First-principles data

| compound | system | functional | remark | log10 of the uptake rate on W(110) over that on HfO2 (150 °C) | log10 of the uptake rate on W(110) over that on HfO2 (250 °C) | log10 of the uptake rate on W(110) over that on HfO2 (350 °C) |
|---|---|---|---|---|---|---|
| clean W(110) compared with amorphous HfO2 with an OH density of 6.7 nm⁻² | initial uptake of tetrakis(dimethylamido)hafnium after the inhibitor trimethylamine (100 Pa; a full layer wherever it stays), under 10 Pa of precursor | transition-state theory on r²SCAN+rVV10 (no better than guessing on published processes) | this method missed its lab check on sticking probabilities; first steps on ideal surfaces, not a film's selectivity; one patch of a glass that a learned potential made; this approach missed its lab check on selectivity; uptake on W(110) may be too high | -12.3 | -12.0 | -11.8 |